Calculations on gaseous Ta(OMe)5⁻ (doublet, anion of: pentamethoxotantalum) with ωB97X-D3(BJ) (remark: the ion is at best metastable) yield a smallest tantalum–oxygen internuclear separation (central atom to ligand) of 1.960 Å, a longest Ta–O distance from the central atom to a ligand of 2.052 Å, an O-Ta-O bond angle (min.) of 88 deg and a largest O–Ta–O bond angle of 178 deg. Calculations on gaseous TaO(OMe)3⁻ (doublet, anion of: trimethoxooxotantalum) with ωB97X-D3(BJ) (remark: the ion is at best metastable) yield a smallest tantalum–oxygen internuclear separation (central atom to ligand) of 1.761 Å, a longest Ta–O distance from the central atom to a ligand of 2.000 Å, an O-Ta-O bond angle (min.) of 89 deg and a largest O–Ta–O bond angle of 149 deg. Calculations on gaseous Ta(OEt)5 with PBE0-D3(BJ) yield a smallest Ta-O interatomic distance, central atom to ligand of 1.892 Å, an upper end of the range of central Ta to ligand O distances of 1.912 Å, an IAO partial charge of the central Ta atom of 1.83 e and a central-atom Ta charge from Bader charge analysis of 3.01 e. Calculations on gaseous TaO2(OH) (name: hydroxodioxotantalum) with ωB97X-D3(BJ) yield a smallest tantalum–oxygen internuclear separation (central atom to ligand) of 1.735 Å, a longest Ta–O distance from the central atom to a ligand of 1.923 Å, an O-Ta-O bond angle (min.) of 109 deg and a largest O–Ta–O bond angle of 112 deg. Calculations on gaseous TaO(OMe)2⁺ (singlet, cation of: dimethoxooxotantalum) with ωB97X-D3(BJ) yield a smallest tantalum–oxygen internuclear separation (central atom to ligand) of 1.694 Å, a longest Ta–O distance from the central atom to a ligand of 1.830 Å, an O-Ta-O bond angle (min.) of 106 deg and a largest O–Ta–O bond angle of 109 deg. With ωB97X-D3(BJ), we obtain for gaseous Ta(OMe)4 (name: tetramethoxotantalum) a smallest tantalum–oxygen internuclear separation (central atom to ligand) of 1.899 Å, a longest Ta–O distance from the central atom to a ligand of 1.915 Å, an O-Ta-O bond angle (min.) of 92 deg and a largest O–Ta–O bond angle of 148 deg. Calculations on gaseous TaO(OH)2 (name: dihydroxooxotantalum) with ωB97X-D3(BJ) yield a smallest tantalum–oxygen internuclear separation (central atom to ligand) of 1.721 Å, a longest Ta–O distance from the central atom to a ligand of 1.912 Å, an O-Ta-O bond angle (min.) of 117 deg and a largest O–Ta–O bond angle of 123 deg. Calculations on gaseous Ta(OEt)4 (name: tetraethoxotantalum) with ωB97X-D3(BJ) yield a smallest tantalum–oxygen internuclear separation (central atom to ligand) of 1.899 Å, a longest Ta–O distance from the central atom to a ligand of 1.915 Å, an O-Ta-O bond angle (min.) of 92 deg and a largest O–Ta–O bond angle of 146 deg.